When the first transition state in the aqueous oxidation of the Si-B bond of SiF3-BH3⁻ (a cluster model of boron-doped silicon) by peracetic acid (3 further explicit waters, etchant at 1 mol/L, multistep oxidation; at this point: Si-O forms and 2 H transfers) is calculated with B3LYP-D4/C-PCM, the length of the Si–B bond to the leaving group is 2.001 Å, the abs(ν_imag) is 560 cm⁻¹, the d(Si–O) of the forming bond is 1.946 Å and the angle between the forming bond and the leaving-group bond is 89 degrees.

We ran r2SCAN with half a core hole on an O atom (neighbours Ga at 1.81 Å (which has 4 O), Zn at 1.93 Å (4 O), In at 2.04 Å (5 O)) in reduced-density amorphous InGaZnO4 (ρ = 5.24 g cm⁻³) (quenched sample no. 5, free of defects, convolved with a 1 eV broadening function, energies calibrated on the observed peak of ZnO) (remark: not checked against measurements; a learned potential made the glass) and found that its oxygen K-edge photoabsorption cross section at peak 1 of 3 is 0.89 Mb, its maximum cross-section σ_max of O K-edge absorption peak 2 of 3 is 1.01 Mb and its O K-edge XAS peak height (absolute cross section, 3rd of 3 peaks) is 0.93 Mb.

We ran r2SCAN on a Ga atom (bonded to 4 O; 3.75 Å from the defect) at an O vacancy (charge +2; the missing O was bonded to 2 Ga and 1 Zn; nearest metals Ga at 1.7 Å, Ga at 2.3 Å, Zn at 2.5 Å, Ga at 3.4 Å and Zn at 3.7 Å) in non-crystalline In–Ga–Zn oxide with [In]:[Ga]:[Zn] = 2:3:1 (remark: such values missed their lab check; a learned potential made the glass; includes a lasting rearrangement of the glass) and found that its ⁷¹Ga quadrupole coupling constant (C_Q) is 10.8 MHz and its EFG asymmetry parameter η is 0.15.

We ran rev-vdW-DF2//r2SCAN+rVV10 on the reaction Sc* + NMe3(g) → Sc(NMe3)* at a top Sc atom (originally bonded to 5 F) on ScF3(100) at its fivefold site (1.62 nm² cell) (remark: not checked against measurements; includes a rearrangement of the surface) and found that its ΔE of ligand uptake is -1.52 eV.

When the In-S pair (In_Hf–S_O) in baddeleyite-type hafnium oxide (charge state +3, at the O site coordinated by 4 Hf at 2.14–2.25 Å) is calculated with r2SCAN (remark: such values missed their lab check), the initial-state chemical shift of the oxygen 1s binding energy for one atom 2.1 Å from the centre of the defect, referenced to the perfect lattice is 0.64 eV, the initial-state O 1s core-level binding energy shift relative to pristine bulk for an atom 2.2 Å from the defect center (3rd highest value among 3 inequivalent site types at that distance) is 0.58 eV, the initial-state O 1s core-level binding energy shift relative to the pristine crystal for an atom 2.2 Å from the defect center (2nd highest value among 3 inequivalent site types at that distance) is 2.58 eV, the initial-state ΔEB(O 1s), defective minus perfect crystal, for a single atom 2.2 Å from the defect centre (highest signed value of 3 site types there) is 2.75 eV, the initial-state O 1s ΔBE referenced to the defect-free host (1 atom, distance to defect center 2.7 Å, algebraic minimum over 2 nonequivalent sites at that distance) is 0.13 eV and the O 1s BE shift vs. defect-free bulk in the initial-state approximation (single atom 2.7 Å from the defect centre, higher-valued of 2 environments at this distance) is 0.31 eV.

When heavily doped β-Ga2O3 (C2/m) in which V occupies 1.67% of the Ga positions (N_V = 6.3×10²⁰ cm⁻³) (periodic supercell, dopant charge state q = 0, site next to 6 O, undoped r2SCAN cell parameters, SOC not included) is calculated with LAK on r2SCAN geometries (remark: not checked against measurements), the energy shift of the top of the valence band on doping, with the cores of the host atoms lined up is -0.006 eV, the retained spectral weight at the valence band maximum (VBM) is 100 %, the V character at the top of the valence band is 0.0 %, the valence band edge spin splitting (minority minus majority) is 0.001 eV, the energy shift of the bottom of the conduction band on doping, with the cores of the host atoms lined up is 0.045 eV and the retained spectral weight at the conduction band minimum (CBM) is 98 %.

We ran rev-vdW-DF2 + harmonic transition-state theory on O diffusion into the Al/Ni-terminated NiAl(110) surface (O coverage 5.7 nm⁻² (4 per cell), least strongly bound atom, lowest-energy adsorption site → lowest-energy subsurface site (depth ≤ 2.15 Å), others stay on the surface) (remark: not checked against measurements; metastable, as a structure with another adatom moved lies lower; the saddle leads to a state with another adatom moved) and found that its log₁₀[k(200 °C)/s⁻¹] is -6.1, its log₁₀[k(300 °C)/s⁻¹] is -2.8 and its log₁₀[k(400 °C)/s⁻¹] is -0.5.

When gaseous SiMeF3 (name: trifluoro(methyl)silane) is calculated with G0W0@ωB97X-D3(BJ)//ωB97X-D3(BJ), the vertical ionization energy from occupied level 7 (counted from the HOMO, degenerate levels as one) is 18.3 eV.

When the band of the N-H stretch of hydrogen-bonded NH2 bonded to Hf and Si (the lower in wavenumber of 2 such; one mode per cell) at the reacting site before the step N-HfCl2(NH2)* + NH3 → N-HfCl(NH2)2* + HCl (earlier: HfCl4 binds at N-H and loses Cl as HCl, then NH3 replaces the grafted group's Cl with NH2, releasing HCl) on (0001) face of beta-Si3N4 carrying 6.0 NH2 sites and 6.0 NH sites per nm² (1.5 nm² surface cell) is calculated with r2SCAN+rVV10 (remark: not checked against measurements), the out-of-plane IR intensity per cell is 12 km/mol.

When an O atom (bonded to 3 In; 2.61 Å from the defect) at an O vacancy with one H 4.1 Å away (charge -1; as H on metal; the missing O was bonded to 1 In and 2 Ga; the metals nearest to the vacant site are In at 1.6 Å, In at 1.6 Å, In at 2.9 Å, In at 3.2 Å and Ga at 3.5 Å) in amorphous oxide of In and Ga in the atomic ratio 2:1 is calculated with r2SCAN (remark: such values missed their lab check; a learned potential made the glass; metals trap two of the electrons, and in HSE06 such forms are almost never as stable as charge +1), the ¹⁷O quadrupole coupling constant (C_Q) is 4.21 MHz and the EFG asymmetry parameter η is 0.68.

We ran ωB97M-V/SMD//B3LYP-D4 on the fourth intermediate in the aqueous cleavage of the Si-O bond of SiF3-OSi(OH)3 (a cluster model of SiO2) by F⁻ (4 further explicit waters, etchant at 1 mol/L, associative path; at this point: adduct) and found that its Si–O(leaving group) Wiberg bond index is 0.36, its intrinsic atomic orbital (IAO) charge on the Si center is 1.98 e and its IAO charge q(O) of the leaving atom is -0.85 e.

When SiI2N(CH3)2* → N(CH3)2* + SiI2* on HfSi(210) (Si-term., b < c < a) is calculated with optB88-vdW//rev-vdW-DF2 (remark: the same calculation in rev-vdW-DF2 missed its lab check; only an estimate, as no saddle converged), the intrinsic activation energy of the surface step, from the adsorbed reactant is 0.31 eV.